Simulation summary

Calculations on ZrO$_2$:Ti (Pca2₁, Ti on 6.25% of cation sites) (ε = 0% (biaxial), (111) film, Zr$_{30}$Ti$_2$O$_{64}$ SQS supercell, uniform P reversal, oxygen moving across the cation planes via a Pbcm structure) with r2SCAN+rVV10 (remark: not checked against measurements) yield a ferroelectric switching energy barrier of 121.0 meV per formula unit, an energy of the polarization-reversed state with respect to the starting state, for a fixed dopant arrangement of 0.1 meV per formula unit, a switched charge density along c divided by two (P$_s$) of 68.3 μC/cm2 and an OOP spontaneous polarization of 39.9 μC/cm2. Calculations on wurtzite GaN with 16.7% Sc on the cation sublattice (film orientation (0001), biaxial strain -2%, one Ga$_{40}$Sc$_8$N$_{48}$ SQS, switching path: uniform, via layered hexagonal) with r2SCAN+rVV10 (remark: not checked against measurements) yield a ferroelectric switching energy barrier of 567.0 meV per formula unit and an energy of the polarization-reversed state with respect to the starting state, for a fixed dopant arrangement of 0.6 meV per formula unit. With HSE06 on r2SCAN+rVV10 geometries, we obtain for polar orthorhombic (Pca21) HfO$_2$ with Sr on 3.12% of the cation sites and compensating vacancies on 1.56% of the O sites (ε = -1% (biaxial), (001) film, Hf$_{31}$SrO$_{63}$ SQS supercell, uniform P reversal, spacer and polar layers trading places) (remark: not checked against measurements) a ferroelectric switching energy barrier of 77.0 meV per formula unit. With r2SCAN+rVV10, we obtain for polar orthorhombic (Pca21) Hf$_{0.5}$Zr$_{0.5}$O$_2$ with Gd on 6.25% of the cation sites and compensating vacancies on 1.56% of the O sites ((111) film, equibiaxial strain +2%, one SQS realization (Hf$_{15}$Zr$_{15}$Gd$_2$O$_{63}$), lowest unconstrained path found for polarization switching in 32 f.u.) (remark: not checked against measurements) a ferroelectric switching energy barrier of 19.3 meV per formula unit. With HSE06 on r2SCAN+rVV10 geometries, we obtain for polar orthorhombic (Pca21) HfO$_2$ with Ba on 3.12% of the cation sites and compensating vacancies on 1.56% of the O sites (ε = +3% (biaxial), (001) film, Hf$_{31}$BaO$_{63}$ SQS supercell, uniform P reversal, oxygen moving across the cation planes via a Pbcm structure) (remark: not checked against measurements) a ferroelectric switching energy barrier of 208.4 meV per formula unit. Calculations on wurtzite GaN with 8.33% Y on the cation sublattice (film orientation (0001), biaxial strain +1%, one Ga$_{44}$Y$_4$N$_{48}$ SQS, switching path: uniform, via layered hexagonal) with PBEsol (remark: not checked against measurements) yield a ferroelectric switching energy barrier of 436.3 meV per formula unit and an energy of the polarization-reversed state with respect to the starting state, for a fixed dopant arrangement of 0.3 meV per formula unit. With HSE06 on r2SCAN+rVV10 geometries, we obtain for polar orthorhombic (Pca21) Hf0.5Zr0.5O2 with Y on 3.12% of the cation sites and Ta on 3.12% of the cation sites (stress-free, one quasi-random Hf15Zr15YTaO64 cell, uniform polarization reversal with the polar and spacer layers swapping roles) (remark: not checked against measurements; may be too low, as this method's own top may lie elsewhere; another path to the same state is lower) a ferroelectric switching energy barrier of 43.2 meV per formula unit. Calculations on Hf$_{0.25}$Zr$_{0.75}$O$_2$:Ge (Pca2₁, Ge on 6.25% of cation sites) (zero stress, single Zr$_{23}$Hf$_7$Ge$_2$O$_{64}$ SQS, homogeneous polarization switching via the tetragonal phase) with PBEsol (remark: not checked against measurements) yield a ferroelectric switching energy barrier of 24.5 meV per formula unit, an energy of the polarization-reversed state with respect to the starting state, for a fixed dopant arrangement of 8.4 meV per formula unit and a switched charge density along c divided by two (P$_s$) of 45.6 μC/cm2. Calculations on wurtzite AlN with 16.7% Gd on the cation sublattice ((0001) film, equibiaxial strain -3%, one SQS realization (Al$_{40}$Gd$_8$N$_{48}$), lowest unconstrained path found for polarization switching in 48 f.u.) with HSE06 on r2SCAN+rVV10 geometries (remark: not checked against measurements) yield a ferroelectric switching energy barrier of 58.7 meV per formula unit. With PBEsol, we obtain for polar orthorhombic (Pca21) HfO2 with Ti on 6.25% of the cation sites ((111) film at +1% biaxial strain, one quasi-random Hf30Ti2O64 cell, uniform polarization reversal through the tetragonal structure) (remark: not checked against measurements; the tetragonal structure is distorted) a ferroelectric switching energy barrier of 71.4 meV per formula unit, an energy of the polarization-reversed state with respect to the starting state, for a fixed dopant arrangement of 3.6 meV per formula unit and a switched charge density along c divided by two (P$_s$) of 51.5 μC/cm2. Calculations on wurtzite GaN with Lu on 8.33% of the cation sites ((0001) film at +2% biaxial strain, one quasi-random Ga44Lu4N48 cell, uniform polarization reversal through the layered hexagonal structure) with r2SCAN+rVV10 (remark: not checked against measurements) yield a ferroelectric switching energy barrier of 418.3 meV per formula unit, an energy of the polarization-reversed state with respect to the starting state, for a fixed dopant arrangement of 0.1 meV per formula unit and a switched charge density along c divided by two (P$_s$) of 120.6 μC/cm2. Calculations on wurtzite GaN with 16.7% Gd on the cation sublattice ((0001) film, equibiaxial strain -2%, one SQS realization (Ga$_{40}$Gd$_8$N$_{48}$), lowest unconstrained path found for polarization switching in 48 f.u.) with r2SCAN (remark: not checked against measurements) yield a ferroelectric switching energy barrier of 91.0 meV per formula unit. Calculations on orthorhombic Pca2₁ HfO$_2$ ((101)-oriented layer strained biaxially by +1%, whole-crystal polarization flip in which oxygen goes through the planes of metal atoms, by way of Pbcm) with PBEsol (remark: not checked against measurements) yield a ferroelectric switching energy barrier of 187.7 meV per formula unit and a switched charge density along c divided by two (P$_s$) of 68.8 μC/cm2. Calculations on wurtzite Al$_{0.83}$Sc$_{0.17}$N with 8.33% Y on the cation sublattice (stress-free, single Al$_{36}$Sc$_8$Y$_4$N$_{48}$ special quasirandom structure, collective polarization reversal through the hexagonal-BN-like intermediate) with HSE06 on r2SCAN+rVV10 geometries (remark: not checked against measurements) yield a ferroelectric switching energy barrier of 149.2 meV per formula unit. Calculations on wurtzite ZnO with In on 4.17% of the cation sites and compensating vacancies on 2.08% of the cation sites (stress-free, one quasi-random Zn45In2O48 cell, lowest unconstrained path found for polarization reversal in 48 formula units) with LDA (remark: not checked against measurements) yield a ferroelectric switching energy barrier of 53.6 meV per formula unit. With PBEsol, we obtain for polar orthorhombic (Pca21) ZrO$_2$ with Sb on 12.5% of the cation sites and compensating vacancies on 3.12% of the O sites (zero external stress, single Zr$_{28}$Sb$_4$O$_{62}$ SQS cell, concerted ferroelectric switching by O migration across the cation layers via Pbcm) (remark: not checked against measurements) a ferroelectric switching energy barrier of 155.0 meV per formula unit, an energy of the polarization-reversed state with respect to the starting state, for a fixed dopant arrangement of 27.6 meV per formula unit and a switched charge density along c divided by two (P$_s$) of 74.3 μC/cm2. Calculations on wurtzite AlN with Sc on 16.7% of the cation sites ((0001) film at +2% biaxial strain, one quasi-random Al40Sc8N48 cell, lowest unconstrained path found for polarization reversal in 48 formula units) with r2SCAN (remark: not checked against measurements) yield a ferroelectric switching energy barrier of 65.8 meV per formula unit. Calculations on wurtzite ZnO with Ca on 33.3% of the cation sites (stress-free, one quasi-random Zn32Ca16O48 cell, uniform polarization reversal through the layered hexagonal structure) with r2SCAN+rVV10 (remark: not checked against measurements) yield a ferroelectric switching energy barrier of 51.5 meV per formula unit, an energy of the polarization-reversed state with respect to the starting state, for a fixed dopant arrangement of -1.2 meV per formula unit and a switched charge density along c divided by two (P$_s$) of 63.9 μC/cm2. Calculations on polar orthorhombic (Pca21) Hf$_{0.5}$Zr$_{0.5}$O$_2$ with Fe on 12.5% of the cation sites and compensating vacancies on 3.12% of the O sites (at zero stress, one Hf$_{14}$Zr$_{14}$Fe$_4$O$_{62}$ SQS realization, spatially uniform switching, roles of polar and spacer layers exchanged) with r2SCAN (remark: not checked against measurements; an electronic state is unsure) yield a ferroelectric switching energy barrier of 70.2 meV per formula unit, an energy of the polarization-reversed state with respect to the starting state, for a fixed dopant arrangement of 44.9 meV per formula unit and a switched charge density along c divided by two (P$_s$) of 42.1 μC/cm2. Calculations on polar Pca2₁ HfO$_2$ with cation-site fractions of 12.5% Gd and 12.5% Nb (at zero stress, one Hf$_{24}$Gd$_4$Nb$_4$O$_{64}$ SQS realization, spatially uniform switching, roles of polar and spacer layers exchanged) with HSE06 on r2SCAN+rVV10 geometries (remark: not checked against measurements) yield a ferroelectric switching energy barrier of 34.0 meV per formula unit. Calculations on polar orthorhombic (Pca21) Hf0.5Zr0.5O2 with Sc on 6.25% of the cation sites and compensating vacancies on 1.56% of the O sites ((001) film at -2% biaxial strain, one quasi-random Hf15Zr15Sc2O63 cell, lowest unconstrained path found for polarization reversal in 32 formula units) with LDA (remark: not checked against measurements; the path passes a structure below both polar states) yield a ferroelectric switching energy barrier of 30.6 meV per formula unit. Calculations on Hf$_{0.25}$Zr$_{0.75}$O$_2$:Ce (Pca2₁, Ce on 3.12% of cation sites) (no applied stress, one quasirandom Zr$_{24}$Hf$_7$CeO$_{64}$ supercell, lowest-energy route found for polarity inversion of 32 f.u., path unconstrained) with PBEsol (remark: not checked against measurements; its saddle is one of uniform reversal) yield a ferroelectric switching energy barrier of 41.0 meV per formula unit. With r2SCAN+rVV10, we obtain for wurtzite Ga$_{0.75}$Sc$_{0.25}$N with 4.17% La on the cation sublattice (stress-free, single Ga$_{34}$Sc$_{12}$La$_2$N$_{48}$ special quasirandom structure, collective polarization reversal through the hexagonal-BN-like intermediate) (remark: not checked against measurements) a ferroelectric switching energy barrier of 267.8 meV per formula unit, an energy of the polarization-reversed state with respect to the starting state, for a fixed dopant arrangement of 7.5 meV per formula unit and a switched charge density along c divided by two (P$_s$) of 117.3 μC/cm2. With r2SCAN, we obtain for wurtzite AlN with In on 8.33% of the cation sites ((0001) film at -1% biaxial strain, one quasi-random Al44In4N48 cell, uniform polarization reversal through the layered hexagonal structure) (remark: not checked against measurements) a ferroelectric switching energy barrier of 555.5 meV per formula unit, an energy of the polarization-reversed state with respect to the starting state, for a fixed dopant arrangement of 0.1 meV per formula unit and a switched charge density along c divided by two (P$_s$) of 136.9 μC/cm2. With LDA, we obtain for polar orthorhombic (Pca2_1) HfO$_2$, Ce on 12.5% of cation sites, dopants filling adjacent cation planes in turn, planes normal to the polar phase's c axis (Hf$_{28}$Ce$_4$O$_{64}$ simulation cell under stress-free conditions, homogeneous 180° switching with the roles of the ferroelectric and spacer layers reversed) (remark: not checked against measurements; another path to the same state is lower) a ferroelectric switching energy barrier of 115.1 meV per formula unit. Calculations on HfO$_2$:Si (Pca2₁, Si on 6.25% of cation sites) (zero stress, single Hf$_{30}$Si$_2$O$_{64}$ SQS, homogeneous polarization switching via the tetragonal phase) with PBEsol (remark: not checked against measurements; the tetragonal structure is distorted) yield a ferroelectric switching energy barrier of 36.6 meV per formula unit, an energy of the polarization-reversed state with respect to the starting state, for a fixed dopant arrangement of 8.6 meV per formula unit and a switched charge density along c divided by two (P$_s$) of 43.6 μC/cm2. Calculations on polar orthorhombic (Pca21) Hf$_{0.5}$Zr$_{0.5}$O$_2$ with Y on 6.25% of the cation sites and compensating vacancies on 1.56% of the O sites ((001) film, equibiaxial strain 0%, one SQS realization (Hf$_{15}$Zr$_{15}$Y$_2$O$_{63}$), lowest unconstrained path found for polarization switching in 32 f.u.) with r2SCAN (remark: not checked against measurements; the path passes a structure below both polar states) yield a ferroelectric switching energy barrier of 33.5 meV per formula unit. Calculations on wurtzite GaN with 33.3% In on the cation sublattice (film orientation (0001), biaxial strain +3%, one Ga$_{32}$In$_{16}$N$_{48}$ SQS, switching path: uniform, via layered hexagonal) with LDA (remark: not checked against measurements) yield a ferroelectric switching energy barrier of 382.9 meV per formula unit, an energy of the polarization-reversed state with respect to the starting state, for a fixed dopant arrangement of 0.2 meV per formula unit and a switched charge density along c divided by two (P$_s$) of 114.9 μC/cm2. With PBEsol, we obtain for polar Pca2₁ HfO$_2$ with cation-site fractions of 12.5% La and 12.5% Nb (no applied stress, one quasirandom Hf$_{24}$La$_4$Nb$_4$O$_{64}$ supercell, lowest-energy route found for polarity inversion of 32 f.u., path unconstrained) (remark: not checked against measurements) a ferroelectric switching energy barrier of 5.1 meV per formula unit. Calculations on Hf$_{0.5}$Zr$_{0.5}$O$_2$:Ce (Pca2₁, Ce on 6.25% of cation sites) ((111) film, +3% biaxial strain, Hf$_{15}$Zr$_{15}$Ce$_2$O$_{64}$ SQS cell, homogeneous polarization switching via the tetragonal phase) with LDA (remark: not checked against measurements; the tetragonal structure is no minimum here, so the path may pass by others) yield a ferroelectric switching energy barrier of 18.1 meV per formula unit, an energy of the polarization-reversed state with respect to the starting state, for a fixed dopant arrangement of -9.7 meV per formula unit and a switched charge density along c divided by two (P$_s$) of 44.3 μC/cm2.